Calculated properties

alpha-Al2O3 [R-3c], Zr on Al's site next to interstitial H, charge -1, C3 symmetry | DFT (r2SCAN) | H-Al bond distance at the defect site 1.688 Å | net spin magnetic moment 1 Bohr magnetons